Within r²SCAN+rVV10, bis(1-dimethylamino-2-methyl-2-propoxo)tin adsorbed on bare Cu(111) (coverage 0.67 per nm², intact) (remark: partly dissociated, with a bond stretched by over 18%) is found to have a length of the shortest adsorbate-to-surface Sn-Cu bond of 2.48 angstrom, a length of the shortest adsorbate-to-surface N-Cu bond of 2.32 angstrom, a length of the shortest adsorbate-to-surface O-Cu bond of 2.19 angstrom, a maximum adsorption-induced Sn–N bond length change of 1.667 angstrom, a maximum adsorption-induced C–O bond length change of 0.026 angstrom and a maximum adsorption-induced Sn–O bond length change of -0.016 angstrom.